First-principles data

With r2SCAN+rVV10, we obtain for ZnAu2F8 (space group C2/m, no. 12) (remark: doubtful) a CBM effective mass of 1.17 m_e.
With SCAN+rVV10, we obtain for Cs4Na4Po3Te (space group I4mm, no. 107) a CBM effective mass of 0.21 m_e.
Calculations on NaMgBi (space group F-43m, no. 216) with r²SCAN yield a CBM effective mass of 0.04 m_e.
With HSE06, we obtain for ordered In0.25Al0.75Sb0.75As0.25 (space group R3m, no. 160) a CBM effective mass of 0.10 m_e.
Calculations on ordered AlP0.2As0.6Sb0.2 (space group Imm2, no. 44) with PBEsol (remark: doubtful) yield a CBM effective mass of 0.35 m_e.
With AK13, we obtain for ordered SrGe0.5Si0.5N2 (space group I-4, no. 82) a CBM effective mass of 1.95 m_e.
Calculations on La2CuAsS5 (space group Ima2) with PBEsol (remark: doubtful) yield a CBM effective mass of 0.54 m_e.
Calculations on Al5P2As3 (space group I-4m2) with WC (remark: doubtful) yield a CBM effective mass of 0.32 m_e.
Calculations on Ag4HF3 (space group Pm-3m) with r²SCAN yield a CBM effective mass of 0.46 m_e.
Calculations on Pb3CdS2Se2 (space group R-3m, no. 166) with TPSS yield a CBM effective mass of 0.23 m_e.
Calculations on Ca2YAgSe4 (space group P2/m, no. 10) with MS0 yield a CBM effective mass of 0.48 m_e.
With r²SCAN, we obtain for Zn3Al2S5Se (space group R3, no. 146) a CBM effective mass of 0.23 m_e.
Calculations on ordered LiAlTe0.5Se1.5 (space group C2, no. 5) with PBEsol yield a CBM effective mass of 0.35 m_e.
With sX-LDA, we obtain for HgSnS (space group Pmn21) a CBM effective mass of 0.26 m_e.
Calculations on Mg2Au4Se3S5 (space group P1) with optPBE-vdW yield a CBM effective mass of 1.07 m_e.
With LDA, we obtain for MgB2Se4 (space group I4/m, no. 87) a CBM effective mass of 0.47 m_e.
With rVV10, we obtain for Li2TiI6 (space group R-3, no. 148) (remark: doubtful) a CBM effective mass of 1.70 m_e.
Calculations on CaPdF6 (space group Fm-3m) with HSE06 (remark: doubtful) yield a CBM effective mass of 1.62 m_e.
Calculations on IrPO4 (space group I41md) with WC yield a CBM effective mass of 0.57 m_e.
With r²SCAN, we obtain for BaLa2S4 (space group Fd-3m, no. 227) a CBM effective mass of 0.67 m_e.
Calculations on BaPdBi2O6 (space group R3) with r²SCAN yield a CBM effective mass of 1.93 m_e.
Calculations on Bi3SbO2Te4 (space group Cm) with PBEsol yield a CBM effective mass of 0.18 m_e.
With r²SCAN, we obtain for ordered Ba0.2Sr0.6Ca0.2Te (space group Cm, no. 8) (remark: doubtful) a CBM effective mass of 0.37 m_e.
Calculations on HfZrPtS6 (space group Cm, no. 8) with rVV10 yield a CBM effective mass of 1.71 m_e.